Simulation summary

r2SCAN run on Ga2AlN3 (Imm2) finished: formation enthalpy = -0.97 eV/atom
r2SCAN run on Ta3C (C2/m) finished: atomic volume = 15.0 Å³ per atom
r2SCAN run on Zr2NbGe2 (P4/mbm), (211) surface finished: H adsorption energy (r2SCAN) = -1.46 eV, *OH adsorption energy ΔE from r2SCAN = -2.608 eV, difference in adsorption energy (H minus OH) at the r2SCAN level = 1.14 eV
r2SCAN+rVV10 run on HfSn6Te8 (R-3), along: 0 0 1 finished: ideal tensile strength (ITS) = 1.3 GPa, ε at σ_max in tension = 16 %
r2SCAN run on (001) Th2Al3Si4 surface (Cmce) finished: surface formation energy = 1.04 J/m²
r2SCANh run on ordered Mg0.75Zn0.25Ga2SnN4 (I-4m2) finished: formation enthalpy = -0.49 eV/atom
band alignment in G0W0 (on r2SCAN's bands) run on Sr2O(CN2) (R-3m), (10-14) surface finished: G₀W₀ ionisation potential (IP) = 5.70 eV, G0W0 electron affinity of the most stable surface = -0.18 eV
HSE06 (on a learned potential's structures, which DFT didn't relax again where its forces were small, with any size correction from that potential's own relaxations, and in HSE06's lattice) run on Mg2AsN3 (Cmc2_1), ion: Li, by: interstitial, directions: 1 finished: HSE06 migration barrier of interstitial Li along the lowest-energy path = 0.87 eV
r2SCAN run on Ag3AuIn (Pnma) finished: bulk modulus B = 97 GPa
r2SCAN run on (021) Ca2Ni9Ga surface (Cmmm) finished: surface formation energy = 1.75 J/m²
r2SCAN run on Hf5Ir3 (P63/mcm) finished: degree of elongation of the equilibrium particle shape = 1, flatness of the equilibrium crystal shape = 1.22, surface energy weighted by Wulff facet area fractions = 1.98 J/m², formation energy of a 5-nanometer particle = -0.568 eV/atom, equilibrium morphology sphericity = 0.97
r2SCAN run on (110) In3PTe3 surface (Pmn2_1) (remark: on (110), next to In and Te) finished: H2 dissociation barrier relative to the adsorbed molecule at the r2SCAN level = 0.65 eV, H2 dissociation barrier starting from the gas-phase molecule at the r2SCAN level = 0.601 eV, DFT-r2SCAN energy of side-by-side H2 dissociation products = 0.42 eV, energy of the H2 dissociation transition state with the r2SCAN functional = 0.60 eV